[GGA-PBEsol] monoclinic Y6C3Se2S [No. 12], under biaxial strain of +1.5% in the (001) plane, other dimensions fixed: lowest zone-centre optic mode frequency (negative when imaginary) = 116.4 1/cm
[GGA-PBEsol] Sr2CrSbO6 [C2/m]: lowest zone-centre optic mode frequency (negative when imaginary) = 68.20 1/cm